Simulation summary

DFT-PBE predicts that a two-dimensional crystal of VTaO5 (No. 11) (1 layer) has an electron affinity of 6.81 eV.
DFT-PBEsol predicts that In3As2Sb (11-20) (No. 156) (8.8 Å film) has a mean distance to the nearest neighbour of 2.656 Å, a distance between the film's outermost nuclei of 7.673 Å and a shortest distance between two atoms of 2.613 Å.
AM05 gives diamond cubic elemental silicon a bulk modulus of 93 GPa. When it is measured, the bulk modulus is 99 GPa (diamond).
PET-MAD-S 1.6 (machine-learned potential) predicts that PbSnZr2H6 (No. 38) has a volume of 12.7 Å³ per atom.
DFT (LDA) gives a sheet of CrCl3 (C2/m) (2 layers) a net magnetic moment of 0.75 μB per atom.
DFT-PBE predicts that a V_Al^0 center (next to 6 Al, 3 Cu and 2 Pt) in Al3CuPt (No. 156) (under +2% of biaxial strain in the (0001) plane, 45-atom cell, from the pure elements) (remark: doubtful) has a formation energy of 1.18 eV.
DFT-PBEsol gives a Te_i^0 center in ordered CdSe0.2Te0.8 (No. 8) (30-atom cell, from the pure elements) a formation energy of 1.37 eV.
DFT-r2SCAN predicts that zinc-blende copper monochloride (110) (7.5 Å film) has an electron affinity of 3.43 eV.
optB88-vdW predicts that a neutral Nb vacancy in HfNbS4 (P-3m1) (24-atom cell) has a density of states within about 0.4 eV of the Fermi level of 0.244 states/eV per atom.
DFT-PBEsol predicts that Pb substituting for In (site 1 of 4) in In4P3As (P1) (1 in 16) (remark: doubtful) has a net spin moment of the cell of 0.319 μB and a largest spin moment on one atom of 0.031 μB.
PBE+D3 gives ordered Cd0.5Zn0.5Te (11-20) (No. 156) (6.7 Å film) an electron affinity of 3.51 eV.
LAK gives P substituting for Se (site 5 of 6) in Mg3Cd2ZnSe6 (Cm) (16.7% P) (remark: doubtful: the moment doesn't fit the electron count, so bands are partly filled on this k-mesh) a net spin moment of the cell of 0.583 μB and a largest spin moment on one atom of 0.179 μB.